DFT results

At the r²SCAN+rVV10 level, AgBSe2 in P-1 (remark: doubtful: it includes the strain energy of another functional's geometry) shows an E_f of -0.1 eV/atom. According to PBEsol, a Cu2Pt(10-10) slab in P-3m1 (9.2 Å thick) has a workfunction of 5.1 eV. At the AM05 level, a Ru dopant on a Fe site in AsCoFe in P-62m (1 in every 9 substituted) (remark: doubtful: it includes the strain energy of another functional's geometry) shows a ΔE_sub of 0.2 eV. According to HSE12s, a B dopant on a N site (site 1 of 5) in CN5Nb4Ti2 in P1 (1 in every 15 substituted) has a density of states N(E) averaged over approximately EF ± 0.4 eV of 0.326 states/eV per atom.